Simulation summary

With DFT-PBEsol, we obtain for CeIr$_{3}$ in R$\bar{3}$m (ε = +1.6% along [11$\bar{2}$0], all other strain components zero) a density of states within about 0.4 eV of the Fermi level of 1.574 states/eV per atom, an energy relative to the unstrained cell of 4.776 meV/atom and a uniaxial stress, positive in tension of 5.516 GPa.

Measurements on Kr (solid, Fm-3m) at ambient pressure find an electron mass of 0.5 m_e (from Wannier series of methyl iodide impurity, impurity absorption spectra). With DFT (LDA), we obtain for Kr (krypton) in P6$_{3}$/mmc (at p = 0.5 GPa) a mean electron mass of 0.38 m_e.

With PET-OMAD-S (machine-learned potential), we obtain for Ge$_{4}$SnSe$_{2}$Te$_{3}$ in R3m (remark: without LO-TO splitting) a top optical phonon of 175 cm-1.

With DFT-PBEsol, we obtain for Co$_{2}$Cu$_{2}$NiAg in Amm2 a lattice constant a of 3.800 Å, a lattice constant b of 3.532 Å, a lattice constant c of 10.59 Å, a density of 9.618 g/cm³ and a mean distance to the nearest neighbour of 2.436 Å.

Calculations on B$_{7}$NP$_{6}$ in I$\bar{4}$m2 with hybrid DFT (HSE06) yield a calculated band gap of 1.3 eV.

With hybrid DFT (HSE06), we obtain for HfReSe$_{3}$Te in P3m1 a net moment of 0.5 μB/atom.

Calculations on Ir$_{4}$Mn in R$\bar{3}$m with N12 (remark: not the ground state) yield a volume of 14 Å³/atom.

With hybrid DFT (HSE06), we obtain for Rb$_{4}$ZrTiAs$_{4}$ in I222 a bulk modulus of 21 GPa.

With HSEsol, we obtain for Co$_{2}$NiSn in P4/mmm (in the unit cell of Co$_{2}$NiGa) a density of states within about 0.2 eV of the Fermi level of 0.341 states/eV per atom, a spin polarisation near the Fermi level of -13.58 % and a largest spin moment on one atom of 1.810 μB.

Calculations on Ni$_{8}$CuAu$_{3}$ in P$\bar{6}$m2 (at p = 1.5 GPa) with MACE-MPA-0 (machine-learned potential) yield a volume of 13 Å³/atom.

With DFT (r2SCAN), we obtain for TiMo5 in Cmmm (on the lattice of HfMo5) an elastic Debye temperature of 421.5 K.

Calculations on CaSbAsO6 in P312 with hybrid DFT (HSE06) yield an energy of formation of -1.9 eV/atom.

Calculations on Ta$_{2}$Cr in I4/mmm (under uniaxial strain of -0.5% in the [110] direction) with DFT (r2SCAN) yield a density of states within about 0.2 eV of the Fermi level of 1.115 states/eV per atom, a mean Fermi velocity of 3.817 10⁵ m/s, an energy relative to the unstrained cell of 0.096 meV/atom and a uniaxial stress, positive in tension of -0.345 GPa.

With SevenNet-l3i5+D3(BJ) (machine-learned potential), we obtain for Ba2AlNbO6 in Fm-3m (+1% biaxial strain in the (111) plane) an energy relative to the unstrained cell of 2.887 meV/atom and a mean in-plane stress, positive in tension of 3.526 GPa.

In experiments on unstrained Co (fcc, Fm-3m), the saturation moment per atom is 1.74 μB (saturation magnetization). Calculations on beta-cobalt (ε = -3% along [001], all other strain components zero) with WC yield a net moment of 1.6 μB/atom.

With hybrid DFT (HSE06), we obtain for CsInSe$_{3}$ in Cc (in the unit cell of CsAlSe$_{3}$) a calculated band gap of 2.6 eV.

Experimentally, unstrained PtCu3 (ordered L1_2, Pm-3m) has a band gap of 0 eV (metallic, no gap). With TM, we obtain for L12 PtCu$_{3}$ ((110) biaxial strain, ε$_{∥}$ = +2%, ε$_{⊥}$ = 0) a calculated band gap of 0.0 eV.

Calculations on SrNi$_{2}$O$_{6}$ in P$\bar{3}$1m (in the unit cell of SrPt$_{2}$O$_{6}$) with TM yield a density of states within about 0.2 eV of the Fermi level of 0.946 states/eV per atom, a spin polarisation near the Fermi level of -99.68 % and a largest spin moment on one atom of 0.225 μB.

With optB86b-vdW, we obtain for ZrGe in Pnma (at 4 GPa) a density of states within about 0.2 eV of the Fermi level of 0.236 states/eV per atom.

With DFT (LDA), we obtain for Pd$_{5}$Cu in P4/mmm a density of states within about 0.2 eV of the Fermi level of 1.774 states/eV per atom.

With DFT (LDA), we obtain for RuPt$_{2}$AgAl$_{4}$ in Pmmm (remark: doubtful: it includes the strain energy of another functional's geometry) an energy of formation of -0.7 eV/atom.

Calculations on In$_{2}$Ge$_{2}$S$_{7}$ in Fd$\bar{3}$m (at p = 8 GPa) with DFT (LDA) yield a calculated band gap of 0.0 eV.

With DFT (LDA), we obtain for Au$_{3}$Cu$_{3}$Ga$_{2}$ in Pmmm an energy of formation of -0.1 eV/atom.

Calculations on Ti2Ni2Au in P4/mbm with hybrid DFT (HSE06) (remark: doubtful: it includes the strain energy of another functional's geometry) yield an energy of formation of -0.4 eV/atom.

With SevenNet-0 (machine-learned potential), we obtain for ordered GeSe$_{0.5}$Te$_{0.5}$ in Cm a volume of 27 Å³/atom.

Calculations on Ta$_{2}$Zn$_{2}$C in R$\bar{3}$m with DFT-PBEsol yield a density of states within about 0.2 eV of the Fermi level of 0.402 states/eV per atom, a shear modulus (Hill average) of 39.17 GPa, a Young's modulus (Hill average) of 107.8 GPa, an elastic constant C11 of 264.1 GPa, an elastic constant C12 of 138.4 GPa and an elastic constant C13 of 76.29 GPa.

Calculations on Fe$_{2}$PtAgNi$_{4}$ in P4/mmm with DFT-PBEsol yield a lowest optical phonon at the zone centre (negative if imaginary) of 120.4 cm⁻¹.

With DFT (r2SCAN), we obtain for Ba2PdNiSb2 in P-6m2 (+1.2% biaxial strain in the (0001) plane) a volume of 30 Å³/atom.

With MACE-MPA-0 (machine-learned potential), we obtain for Zr$_{2}$PdAu$_{3}$Al$_{2}$ in P3m1 an elastic constant C44 of 53.00 GPa, a Poisson's ratio (Hill average) of 0.318, a longitudinal speed of sound in a polycrystal of 4.425 km/s, a transverse speed of sound in a polycrystal of 2.286 km/s and an elastic Debye temperature of 289.0 K.

Calculations on Mg$_{2}$CdZnTe$_{4}$ in Cm with GW (G0W0 from HSE06) yield a calculated smallest direct gap of 2.932 eV.

With hybrid DFT (HSE06), we obtain for Cd$_{4}$ZnHgSe$_{5}$Te in Cm (under uniaxial strain of +1.5% in the [001] direction) a longest distance from Hg to its first shell of neighbours of 2.785 Å and a mean transverse strain of -0.547 %.

With PET-MAD-S 1.6 (machine-learned potential), we obtain for Zn$_{2}$HfZrN$_{4}$ in P2/m (remark: without LO-TO splitting) a top optical phonon of 648 cm-1.